First-principles data

* H2InI3Br2 [P1]: PBEsol+D3(BJ) E_form -0.76 eV atom⁻¹
* Pt10InGa [C2/m]: PBEsol E_form -0.25 eV atom⁻¹
* TlSeS [P21/c]: r2SCAN+D3(BJ) (remark: doubtful: it includes the strain energy of another functional's geometry) E_form -0.10 eV atom⁻¹
* TaRh [P21/m]: optB86b-vdW E_form -0.46 eV atom⁻¹
* TiNi2Al [P4/mmm]: mBEEF E_form -0.59 eV atom⁻¹
* orthorhombic Ge1 Pd1 Pt2 [Fmmm, no. 69]: PBEsol E_form -0.40 eV atom⁻¹
* rhombohedral C1 Ge1 Mo2 [R3m, no. 160]: PBEsol E_form -0.12 eV atom⁻¹
* tetragonal Cd1 Ni6 Ti1 [P4/mmm, no. 123]: r2SCAN+rVV10 E_form -0.17 eV atom⁻¹
* rhombohedral S2 Se2 Te3 Zn7 [R3m, no. 160]: PBEsol E_form -0.55 eV atom⁻¹
* tetragonal Al2 Ta1 W3 [P4/mmm, no. 123]: PBEsol E_form 0.09 eV atom⁻¹
* monoclinic Al4 Cu1 Ir1 [C2/m, no. 12]: LDA (remark: doubtful: it includes the strain energy of another functional's geometry) E_form -0.39 eV atom⁻¹
* orthorhombic Al4 C1 O2 S2 [Cmc2₁, no. 36]: HSE06 E_form -1.53 eV atom⁻¹
* Ag3Cu [P63/mmc]: r2SCAN+rVV10 E_form 0.09 eV atom⁻¹
* Ba2SrPbS4 [P2/m]: vdW-DF3-opt1 E_form -1.90 eV atom⁻¹
* monoclinic As1 Cd2 P2 Pb2 Sb1 [C2, no. 5]: SG4 E_form 0.18 eV atom⁻¹
* triclinic Hf1 S1 Te5 Ti1 Zr1 [P1, no. 1]: r2SCAN+rVV10 (remark: doubtful: it includes the strain energy of another functional's geometry) E_form -1.07 eV atom⁻¹